Calculated properties

Task: estimate the harmonic transition-state theory on rev-vdW-DF2 result for the decomposition of adsorbed cyclic CH(SiI3)CHCHCHCH to adsorbed cyclopentadienyl and adsorbed SiI3 on the silicon-terminated (011) surface of PtSi (axes ordered b < a < c) (remark: this method missed its lab check on barriers).
Answer: log₁₀ of the forward rate constant kf (s⁻¹) at 200 °C 1.1, log₁₀ of the forward rate constant kf (s⁻¹) at 300 °C 3.3, log₁₀ of the forward rate constant kf (s⁻¹) at 400 °C 5.0 and log10 of the probability of reaction per surface impingement from the gas at 300 °C 0.0

Task: estimate the PBEsol (partly with r²SCAN force constants) + T-matrix and Boltzmann transport result for As on O's site in wurtzite ZnO in P63mc (charge -1, no free-carrier scattering, 1e20 defects/cm³) (remark: the same calculation in r2SCAN missed its lab check on dopants that give free carriers; the defect's scattering is probably a little low).
Answer: mode-averaged phonon-defect scattering rate at 1.5 THz with only the interatomic force constants (IFCs) perturbed 9.6 ns⁻¹, mode-averaged phonon-defect scattering rate at 2 THz with only the interatomic force constants (IFCs) perturbed 63 ns⁻¹, mode-averaged phonon-defect scattering rate at 3 THz with only the interatomic force constants (IFCs) perturbed 63 ns⁻¹ and mode-averaged phonon-defect scattering rate at 4 THz with only the interatomic force constants (IFCs) perturbed 65 ns⁻¹

Q: What does BEEF-vdW on rev-vdW-DF2 geometries give for an ordered monolayer of the carboxylic acid C13H26O2 (R-COOH → RCOO* + H*, R = dodecyl, H* on a surface anion) on bare Cu2O(111) (3.23 molecules per nm², 1 per cell) (remark: not checked against measurements; a non-stoichiometric surface may be more stable; protons moved, so the layer isn't quite the equation's product; includes a rearrangement of the surface)?
A: The per-molecule reaction energy ΔEr (from the uncoated surface and gaseous reactant, ΔEr < 0 favorable) is -2.15 eV.

Task: estimate the HSE06 hybrid DFT result for interstitial Si in zinc-blende SiGe in F-43m (an ordered alloy, in its lowest form at each charge) (remark: not checked against measurements).
Answer: relaxation volume for q = +2, EF at the VBM 16.3 Å3, relaxation volume at charge +2, Fermi level at the bottom of the conduction band 10.7 Å3, ∂E^f/∂ε_biax, (001) plane, tensile ε > 0, q = +2, EF = VBM -112 meV/% and slope of defect formation energy vs. tensile strain, uniaxial stress along [110], charge +2, Fermi level at the valence band edge -54 meV/%

Task: estimate the CCSD(T)//ωB97X-D3(BJ) result for the reaction InH2(OH)(g) → InH2(g) + OH(g) (remark: not checked against measurements).
Answer: bond cleavage energy at 0 K 3.99 eV

Q: What does rev-vdW-DF2 give for the reaction SiHI3* → SiI3* + H* on Si-terminated NbSi2(10-12) (remark: this method missed its lab check; the path may rise further; only an estimate, as no saddle converged)?
A: The ETS relative to the gas-phase reactant is -1.35 eV.

Q: What does ωB97M-V//ωB97X-D3(BJ) give for gaseous SiH2(PMe3) (name: dihydrido(trimethylphosphine)silicon) (remark: not checked against measurements; the ion is at best metastable)?
A: The anion VDE (anion is a weakly bound complex of fragments) is 1.20 eV.

Q: What does DD-PBE0 on HSE06 geometries give for Ge on Si's site next to N on Si's site in diamond cubic Si in Fd-3m (charge 0, spin 1/2, about C3v symmetry, nucleus: Si with 4 Si at 2.35 to 2.36 Å, 7.6 Å from the atom with the most spin, mean of 3 alike) (remark: sensitive to the k-mesh; the isotropic part lacks core polarization)?
A: The ²⁹Si isotropic hf coupling (Axx + Ayy + Azz)/3 is -6.74 MHz and the anisotropic ²⁹Si hyperfine constant b (A∥ = a + 2b) is -0.78 MHz.

Task: estimate the r²SCAN ΔSCF on r²SCAN+rVV10 geometries result for an F atom (bonded to Ti; accepting an H bond from N; one of 2 alike) of intact adsorbed TiF4 on β-Si3N4(0001) with 6.0 NH2 and 6.0 NH per nm² (coverage 0.67 per nm²) (remark: its lab check passed, but had no case like this).
Answer: F 1s BE (vs. E_vac of the adsorbate-free surface, one-point calibration to experiment) 689.23 eV

Task: estimate the RPBE result for the Σ5 (210)[001] symmetric tilt grain boundary in fcc Cu (pulled along its normal at 0 K with the lateral lattice held, 30-site bicrystal 3.6 Å across at its narrowest with boundaries 12 Å apart, 520 eV cutoff) (remark: not checked against measurements; usually a few % past an instability).
Answer: peak normal stress σ_max in an ab initio tensile test 14.9 GPa

Q: What does GGA-PBEsol give for wurtzite GaN with Ca on 8.33% of the cation sites and Zr on 8.33% of the cation sites ((0001) film at -2% biaxial strain, one quasi-random Ga40Ca4Zr4N48 cell) (remark: not checked against measurements)?
A: The a is 3.204 Å and the cell length c is 5.310 Å.

Q: What does rev-vdW-DF2 give for bond scission in CH3C(CH3)N* yielding CH3C(CH2)N* + H* on hexagonal MoSi2(10-11) terminated by Si atoms?
A: The r(C···H) of the scissile bond in the transition structure is 1.76 Å, the magnitude of the imaginary frequency at the transition state in the rigid-slab approximation is 769 cm-1, the q_Bader(ads) at the TS is -1.39 e and the zero-point vibrational energy correction to the forward reaction barrier is -0.16 eV.

Task: estimate the r2SCAN meta-GGA result for a single N atom inserted into amorphous WN (in one cell, at the highest saddle of the easiest endless path, with nearby atoms N 1.75, W 1.86, W 1.93 Å away) (remark: a learned potential made the glass).
Answer: AIM charge of N -0.82 e, approximate partial volume of N 5.1 Å3 and max. host atom displacement (W moves most) 0.36 Å

Task: estimate the r²SCAN + spin-orbit coupling + Boltzmann transport with a constant mean free path result for rhombohedral La2Ir7 in R-3m, no. 166 (crystal structure from r2SCAN) (remark: the same calculation in r2SCAN missed its lab check).
Answer: single-band carrier concentration at 295 K from the absolute value of the mean RH 29.4 ×10²² cm⁻³ and Hall mobility per nanometre of carrier mean free path (T = 295 K) 0.0996 cm²/Vs

Task: estimate the r2SCAN meta-GGA result for Lu-substituted wurtzite GaN (16.7% cation-site substitution) ((0001) film under -3% biaxial strain, one quasirandom Ga40Lu8N48 supercell, lowest of the unconstrained polarization-reversal paths found, 48 f.u. reversed) (remark: not checked against measurements).
Answer: polarisation switching barrier 105.0 meV per formula unit

Q: What does PBE0-D3(BJ) on r²SCAN+rVV10 geometries give for the reaction Si-C + HF → Si-F + H-C of one molecule with one Si-C bond in amorphous silicon oxycarbide with 9% C and no H (modelled as Si42C10O64) (at one 2.05 Å bond picked for a low transition state, with the attacked Si bonded to 2 O and 2 C, and the leaving C to 4 Si at angles of 100°, 101° and 113° to the bond) (remark: barely checked against measurements; the glass is a bond-switching model; probably about 0.2 eV too low, to judge by coupled cluster on molecules)?
A: The barrier height ΔE‡ relative to the infinitely separated molecule and glass is 1.03 eV and the Ea (from the molecule's lowest state next to the bond) is 1.38 eV.

Q: What does rev-vdW-DF2//r²SCAN+rVV10 give for the removal of one surface atom as MoBr4(g) on Br/Mo(110) with 14.3 Br atoms nm⁻² adsorbed on the originally clean surface (0.84 nm^2 surface supercell) (remark: not checked against measurements; a rebuilt layer, which a real surface needn't reach; an upper bound)?
A: The E_rem, lowest value among the sites found, any ligands sourced from the surface is -0.22 eV.

Q: What does r2SCAN meta-GGA give for an O atom (bonded to 2 In and 1 Ga; 2.40 Å from the defect) at an O vacancy holding two H (charge +2; as one H on metal and a hydroxyl; the missing O was bonded to 2 In, 1 Ga and 1 Zn; nearest metals In at 1.6 Å, Ga at 2.4 Å, In at 2.5 Å, Zn at 2.8 Å and In at 3.7 Å) in amorphous 4:1:1 indium-gallium-zinc oxide (remark: not checked against measurements; a learned potential made the glass; without the cell's charged background, about 0.2 eV higher per unit of positive charge; with the core hole its sign may differ)?
A: The initial-state O 1s core-level binding energy shift relative to the O average in the defect-free film is 0.38 eV and the initial-state ΔBE(O 1s) vs. the same atom without the defect is 0.31 eV.

Q: What does r2SCAN meta-GGA give for Au on a lattice site in diamond-cubic Ge (total magnetic moment 0 μB for q = +1 and 1 μB for q = 0) (remark: the spin is unsure; the carrier changes its orbital on the way; depends on the cell's size; such barriers missed their lab check, and real ones can be far lower)?
A: The Eb (Marcus), electron capture, q = +1 is 1.05 eV and the ΔEb for h⁺ capture (Marcus), initial charge state 0 is 0.00 eV.

Task: estimate the LAK on r²SCAN geometries result for an In atom (bonded to 6 O; 3.95 Å from the defect) at an O vacancy holding one H (charge +1; as H on metal; the missing O was bonded to 3 Ga; nearest metals Ga at 1.8 Å, Ga at 2.2 Å, Ga at 2.3 Å, Ga at 2.8 Å and Ga at 3.4 Å) in In-Ga-O in the amorphous phase (In:Ga at. ratio 1:5) (remark: such values missed their lab check, which had only other elements; a learned potential made the glass; the sign means little, as η is near 1).
Answer: C_Q(¹¹⁵In) -129 MHz

Q: What does ωB97M-V//ωB97X-D3(BJ) give for the gas-phase dissociation SbH2F⁺ (rearranged) → SbHF⁺ + H (remark: not checked against measurements)?
A: The ΔE_diss(0 K) is 2.06 eV.

Task: estimate the r²SCAN+rVV10 result for a free-standing (110) film of 16 cation layers cut from monoclinic (P21/c) Hf0.5Zr0.5O2 (Hf and Zr in alternate planes, bare) (remark: not checked against measurements).
Answer: average M–O_2c bond length at the higher-vacuum-level surface 1.98 Å, average partial charge (Bader) of O with cation coordination number 2 at the higher-vacuum-level termination -1.25 e, average M–O_3c bond length at the higher-vacuum-level surface 2.11 Å and average partial charge (Bader) of O with cation coordination number 3 at the higher-vacuum-level termination -1.31 e

Task: estimate the HSE06 on r²SCAN+rVV10 geometries result for a vacant N site at the (21-30)-oriented 180° domain wall in w-AlN (IDB*, kink density 1 per 2.5 cells, wall displacement via kink migration, charge +3, wall coverage one defect per 123 Å²) (remark: not checked against measurements).
Answer: domain-wall propagation barrier in the absence of the defect, at equal wall area 1.497 eV

Task: estimate the r2SCAN meta-GGA result for polar orthorhombic (Pca21) Hf0.5Zr0.5O2 with V on 12.5% of the cation sites and compensating vacancies on 3.12% of the cation sites (stress-free, one quasi-random Zr14Hf13V4O64 cell, uniform polarization reversal with the polar and spacer layers swapping roles) (remark: the same calculation in r2SCAN+rVV10 missed its lab check; real films switch at far lower fields).
Answer: intrinsic switching field from the maximum slope of the energy path, forward 21.5 MV/cm and intrinsic coercive field from the maximum slope of the switching path, backward 9.0 MV/cm